Calculated properties

formula  system  theory  remark  result
the aqueous cleavage of the Si-H bond of Si(OSiH3)(SiH3)2-H (a cluster model of silicon's native oxide) by HF with H3O⁺  3 further explicit waters, etchant at 1 mol/L, its parts already together, associative path  ωB97M-V/C-PCM//B3LYP-D4  this method missed its lab check; the change with temperature is unreliable  log10 of the per-bond transition state theory rate in s⁻¹ at 80 °C with 1 M preformed etchant complex -3.3
aqueous cleavage of the Hf-N bond of Hf(NH2)3-NHHf(NH2)3 (a cluster model of a nitrogen-rich nitride of Hf) by HF2⁻  microsolvated by 3 extra waters, 1 mol/L etchant, metal binds the entering ligand first  r²SCAN-D4/SMD//B3LYP-D4  this method missed its lab check; the change with temperature is unreliable; the metal has fewer neighbors than in many solids, so may react far more easily than its film; the metal may hold too few waters; ωB97M-V's barriers on metals are below measured ones; forms with a further bridge, which can be much lower, were left out  log₁₀(k_TST/s⁻¹) per bond (80 °C, [etchant] = 1 M) 6.6
SiH3-OH + H2O (H3PO4-assisted) in water, Si-O bond cleavage  plus 3 explicit H2O, etchant conc. 1 M, proceeding associatively  LC-ωPBE-D3(BJ)/SMD//B3LYP-D4  this method missed its lab check; the change with temperature is unreliable  log₁₀(k_TST/s⁻¹) per bond (80 °C, [etchant] = 1 M) 3.6; log₁₀(k_TST/s⁻¹) per bond (160 °C, [etchant] = 1 M) 3.9
hydrolytic scission of the Si–O linkage of Si(NH2)2(OH)-OSiH3, a molecular model of silicon oxynitride, facilitated by H3PO4 in aqueous medium  plus 3 explicit H2O, etchant conc. 1 M, proceeding associatively  LC-ωPBE-D3(BJ)/SMD//B3LYP-D4  this method missed its lab check; probably overstates the barrier, as another protonated group would leave first  log₁₀(k_TST/s⁻¹) per bond (25 °C, [etchant] = 1 M) 2.2
Si-O bond breaking by acid hydrolysis (H3O⁺, aqueous) in the Si(OH)2F-OSi(OH)3 cluster model of SiO2  plus 4 explicit H2O, etchant conc. 1 M, proceeding associatively  LC-ωPBE-D3(BJ)/SMD//B3LYP-D4  this method missed its lab check; the change with temperature is unreliable; probably too high, as the hydronium must stay beside the bond  log₁₀(k_TST/s⁻¹) per bond (80 °C, [etchant] = 1 M) 0.9; log₁₀(k_TST/s⁻¹) per bond (160 °C, [etchant] = 1 M) 0.9
aqueous oxidation of the Si-Sb bond of SiH2(OH)-SbH2 (a cluster model of antimony-doped silicon) by H2SO5  3 extra explicit H2O, preassociated etchant at 1 mol/L, concerted oxidation  PBE0-D3(BJ)/SMD//B3LYP-D4  this method missed its lab check; the change with temperature is unreliable; a lower path may exist  log10 of the per-bond transition state theory rate in s⁻¹ at 80 °C with 1 M preformed etchant complex 2.3; log10 of the per-bond transition state theory rate in s⁻¹ at 130 °C with 1 M preformed etchant complex 2.5
the aqueous cleavage of the Ti-O bond of TiF3-OSi(OH)3 (a cluster model of a silicate of Ti) by H2O2 (keeping its O-O bond)  3 further explicit waters, etchant at 1 mol/L, a path on which the metal first binds the new group  LC-ωPBE-D3(BJ)/SMD//B3LYP-D4  this method missed its lab check; the change with temperature is unreliable; the metal has fewer neighbors than in many solids, so may react far more easily than its film; the metal may hold too few waters; ωB97M-V's barriers on metals are below measured ones; forms with a further bridge, which can be much lower, were left out  log₁₀(k_TST/s⁻¹) per bond (80 °C, [etchant] = 1 M) 8.4